DFT results

According to RPBE//r2SCAN+rVV10, the ligand transfer F* + Ga(CH3)3 → CH3* + GaF(CH3)2, which hands CH3 to a top Ga atom (originally bonded to 3 F and 2 O) on fluorinated beta-Ga2O3(010), 11.6 F/nm² (in-plane supercell area: 1.37 nm2) (remark: not checked against measurements; the surface is metastable, as it has a lower form) has an energy of reaction from the isolated reactants to the adsorbed products, without desorption of -1.39 eV and a ΔE_rxn (separated reactants → separated products, lowest-energy surface configuration found) of -0.78 eV.

According to ωB97M-V//ωB97X-D3(BJ), the gas-phase dissociative ionization e⁻ + RuMeCl → RuCl + CH3⁺ + 2 e⁻ (remark: not checked against measurements; unsure, as CCSD(T) disagrees; a ground state's spin is unsure) has a thermochemical onset at 0 K of 11.79 eV.

According to r2SCAN+rVV10//rev-vdW-DF2, gaseous CuC10H17N2 in the saturated vapor over solid Cu2(C10H17N2)2 (C10H17N2 has SMILES CC1(C)CC2CC(C)(C)[N-]C2=N1) (molecular crystal, orthorhombic, Pbca, Z = 4) (remark: the same calculation in rev-vdW-DF2 missed its lab check on differences between like compounds; melting and decomposition are ignored) has a molar fraction at a saturation vapour pressure of 1 Torr of 4.6e-20.

At the RPBE level, diffusion of the Cu vacancy along the metastable form of the coincidence interface of Al-terminated θ-CuAl2(001) with N-terminated WC-type TaN(0001) (3:15 lattice match, 15° rotation, strains of 0.1% and -3.7% in TaN) (remark: the same calculation in r2SCAN missed its lab check; an idealized interface; the clean interface may be only metastable; a lower structure may exist) shows an Em along [010] of 0.86 eV, an Em along [-100] of 0.86 eV, an excess migration barrier over bulk for the easiest direction of 0.20 eV and a migration barrier in the easiest direction minus the bulk's, plus the segregation energy of -0.52 eV.

At the transition-state theory on optB88-vdW//r2SCAN+rVV10 level, the reaction Hf(NMe2)4 → C8H23HfN4* + H* (by C-H scission; Hf(NMe2)4 = tetrakis(dimethylamido)hafnium) at a full inhibitor layer of butanethiol (bound by BuSH → C4H9S* + ½ H2; 5.7 per nm²) on clean (0001) surface of ruthenium (A = 1.57 nm², P = 10 Pa) (remark: not checked against measurements; a surface atom is drawn up, over an unknown barrier; from a constrained structure, not a true saddle; with estimated vibrations) shows an Arrhenius activation energy of the surface reaction starting from the adsorbed state at 250 °C of 4.74 eV, a log10(k/s⁻¹) from the adsorbed state at 250 °C of -37.0 and a log10 of the reaction probability per surface collision at 250 °C of -49.9.

At the ωB97M-V//ωB97X-D3(BJ) level, gaseous Te(iPr) (name: isopropyltellurium) (remark: not checked against measurements; a structure keeps a stray imaginary mode) shows a vertical ionisation energy (VIE) of 8.13 eV, an adiabatic ionization energy of 8.11 eV, a vertical electron affinity EA_v of 1.68 eV and an adiabatic EA of 1.72 eV.

According to HSE06+D3(BJ), interstitial H near the interface of h-BN on monolayer MoS2 (0.5 Å into the h-BN from interface 1, bonded to 1 N at charge +1, bonded to 1 S at charge -1) (remark: one site in one model; not converged with the cell's size; this method missed its lab check; includes rebonding) has a ΔQ = (Σ mi ΔR_i²)^½ between charge states +1 and -1 of 9.5 amu^½ Å.

According to binary-encounter-Bethe (BEB) theory on Hartree-Fock orbitals with an ωB97M-V threshold, gaseous TaCl2 (name: tantalum dichloride) (remark: not checked against measurements; Hartree-Fock's electronic state may differ from DFT's; a ground state's spin is unsure) has a total electron ionization cross section at 70 eV of 11.8 Å², a total electron ionization cross section at 100 eV of 11.2 Å², a total electron ionization cross section at 200 eV of 8.56 Å², a total electron ionization cross section at 500 eV of 4.90 Å² and a total electron ionization cross section at 1000 eV of 2.94 Å².